* Ti solute at the Σ5(210)[001] STGB in fcc Cu, Cu substitutional site, 1.7 Å off the boundary plane, 1 solute/0.86 nm²: r2SCAN (remark: this method missed its lab check) E_seg relative to a substitutional site in bulk Cu (negative if bound) -0.39 eV
* P at the coincidence interface of Cu(111) with N-terminated WC-type TaN(0001), substituting on the most compressed Cu site, one solute atom per 0.66 nm², matched at 4:3 surface cells, rotated by 30°, TaN strained by -0.6% and -0.6%: r2SCAN (remark: not checked against measurements; an idealized interface, with no sites tried inside the TaN) E_seg relative to a substitutional site in bulk Cu (negative if bound) -0.45 eV
* fluorine at the coincidence-lattice interface of copper (111) with the nitrogen-terminated (111) face of TiN, ground-state interstitial site, one solute per 0.66 nm² of interface, 4:3 surface-cell match, rotation angle 30°, TiN under -2.4% and -2.4% in-plane strain: r2SCAN (remark: not checked against measurements; an idealized interface, with no sites tried inside the TiN) E_seg relative to a substitutional site in bulk Cu (negative if bound) 0.44 eV
* Zn segregated to the coincidence interface between Cu(111) and Ru(0001), replacing copper 3.2 Å away from the interface, one solute atom every 0.72 nm², ruthenium strained -2.7% and -2.7% to fit a 13:12 ratio of surface cells at 16.1° rotation: r2SCAN (remark: not checked against measurements; an idealized interface, with no sites tried inside the Ru) E_seg relative to a substitutional site in bulk Cu (negative if bound) -0.02 eV